Computed values

Crystal & Symmetry & System & Functional & Remark & Electron effective mass [m₀] & expt. \\
\hline
CaSr5O6 & C2/m & - & r²SCAN & doubtful & 0.52 & - \\
cinnabar (HgS) & - & - & TASK & - & 0.46 & HgS (zinc blende, F-43m): electron mass 0.05 m_e \\
Ge7Si5 & Pm & - & SCAN & doubtful & 0.26 & - \\
Y2O2Te & I4/mmm & - & vdW-DF-cx & - & 2.00 & - \\
PS3F & Pc & +1.2% biaxial strain in the (100) plane & r2SCAN+D3(BJ) & - & 1.48 & - \\
C28H30O2S2 & P-1 & - & TASK & - & 2.06 & - \\
SbNO2F6 & Cmmm & - & rev-vdW-DF2 & doubtful & 7.66 & - \\
ZrHfGe2O8 & P-42m & - & r²SCAN & - & 0.29 & - \\
SnCdK2I6 & R3 & -2% biaxial strain in the (0001) plane & PBEsol & - & 0.35 & - \\
tetragonal TiCaO3 perovskite & - & +1.6% uniaxial strain along [100] & PBEsol & doubtful & 0.75 & - \\
Zn2HgCdS4 & Ama2 & - & N12 & - & 0.15 & - \\
LiInO2 & P6_3/mmc & - & SCAN & - & 0.33 & - \\
scheelite-type MoSrO4 & - & at 8 GPa & HSE06 & - & 2.46 & - \\
AlKTe2 & P4_2/m & +3% biaxial strain in the (001) plane, other dimensions held & mBJ & - & 1.27 & - \\
zincblende SiGe & - & - & PBEsol & - & 0.27 & - \\
Y2CuAgSe4 & Pm & +1.2% biaxial strain in the (001) plane & PBEsol & - & 0.64 & - \\
SnHgS2 & P3m1 & - & SCAN & - & 0.62 & - \\
AlGa4AsP4 & Imm2 & +4.5% shear strain between [100] and [010] & PBEsol & - & 0.35 & - \\
YBaBS4 & C2/m & - & r²SCAN & - & 0.68 & - \\
Ge2HfSiO8 & Pmmm & on the lattice of Ge2TiSiO8 & TPSS & - & 0.53 & - \\
PbHgNaSb & F-43m & - & LAK & - & 0.12 & - \\
Sc2BaSe4O12 & P-1 & - & PBEsol & doubtful & 1.36 & - \\
CuCdHgGaS4 & I-4 & - & r²SCAN & - & 0.11 & - \\
GeC & R3m & - & r²SCAN & - & 0.42 & - \\